Simulation summary

1. (100) PdPtSi2 surface in #31, 3.6 Å slab: PBE E_surf 1.13 J m⁻²
2. (100) VTi5N6 surface in #12, 6.3 Å slab: PBEsol E_surf 1.35 J m⁻²
3. periclase (magnesium oxide), (110) surface, 9.0 Å slab: r2SCAN+D4 E_surf 2.61 J m⁻²; vs measured: MgO (Fm-3m): mean surface energy = 1 J/m² (298 K, in vacuum)
4. Ti2CN in P4/mmm, (110) surface, 4.2 Å film: PW91 E_surf 1.66 J m⁻²